[r²SCAN with semicore states] reduced-density amorphous InGaZnO₄ (ρ = 4.75 g cm⁻³), O atom (bonded to 1 In and 2 Zn at 1.86 to 2.03 Å), defect-free, quenched sample 4 (remark: such values missed their lab check; a learned potential made the glass): quadrupole coupling C_Q of ¹⁷O = 5.24 MHz